Si₂O≡Si• defect at the SiO$_{2}$/Si$_{0.75}$Ge$_{0.25}$(001) interface, Si$_{0.75}$Ge$_{0.25}$ pseudomorphic to Si, 0.7 Å into the Si0.75Ge0.25 from interface 2, total charge 0, reaction: Si• + H2 → Si-H + H | r²SCAN (remark: one path at one site in one model; the released atom ends up bonded, not free; the same calculation in HSE06 missed its lab check) | energy of the initial state with respect to the neutral dangling bond plus free H$_{2}$: 0.52 eV | ΔE$_{TS}$ vs. DB⁰ + H$_{2}$(g): 0.95 eV | E$_{FS}$ relative to neutral DB + H$_{2}$(g): 0.47 eV | reaction energy for infinitely separated reactants and products: 1.31 eV